First-principles data

DFT (r2SCAN) run on α-aluminium oxide (R-3c), carbon-oxygen pair (C_Al–O_i) (remark: C_Al–O_i(-7) is lower with its parts further apart; the host may rearrange around C_Al–O_i(-7); some electrons of C_Al–O_i(-7) may be the host's own; C_Al–O_i(-7) may not be converged) finished: metastable transition level above valence band (-6/-7) = 6.63 eV
DFT (r2SCAN) run on α-lanthanum disulphide(100) (P21/c), top layer S, then La, from the bulk band edges finished: ionization potential = 5.64 eV
DFT (r2SCAN) run on SrHg3(10-10) (P63/mmc), top layer Sr, then Hg finished: outer atoms move out from slab middle (Sr) = -0.29 Å
DFT (r2SCAN) run on BaCuScSe3(011) (Cmcm), top layer Cu, then 2 Se finished: outer atoms move out from slab middle (Cu) = -0.43 Å